## alpha-KHF2 in I4/mcm, tetragonal, -0.75% uniaxial strain along [100]
DFT-PBE results
energy relative to the unstrained cell: 0.167 meV/atom
uniaxial stress, positive in tension: -0.263 GPa

## Ba2ZrSnO6 in P4/mmm, tetragonal
DFT-PBE results
lowest optical phonon at the zone centre (negative if imaginary): 82.45 cm⁻¹
mean electronic relative permittivity: 4.696

## Pb2CuWO6 in I4/m, tetragonal, +3% uniaxial strain along [001]
PW91 results
remark: doubtful: the run may have ended in a false, metastable or unconverged electronic or spin state
magnetic moment: 0.0 μB per atom

## Mn5B2Si in I4/mcm
DFT-r2SCAN results
density of states within about 0.4 eV of the Fermi level: 0.517 states/eV per atom
spin polarisation near the Fermi level: 34.14 %
largest spin moment on one atom: 2.533 μB